Simulation summary

CuPd2O5 [C2/c] by r2SCAN+U → average QTAIM charge of Cu 1.26 e, average QTAIM charge of Pd 1.52 e, average QTAIM charge of O -0.86 e
CeLiSi2 [Pnma, orthorhombic] by DFT-r2SCAN → DOS at EF 0.41 per eV per atom
Ba2MnSe2F2 [P-4m2] by DFT-r2SCAN → average QTAIM charge of Ba 1.59 e, average QTAIM charge of Mn 1.06 e, average QTAIM charge of Se -1.26 e, average QTAIM charge of F -0.85 e
AlAgYCa [F-43m, cubic] by DFT-r2SCAN → Ca 3d partial density of states at the Fermi level per eV per Ca atom 0.38, Y 4d partial density of states at the Fermi level per eV per Y atom 0.81, Ag 4d partial density of states at the Fermi level per eV per Ag atom 0.077, Al 3p partial density of states at the Fermi level per eV per Al atom 0.77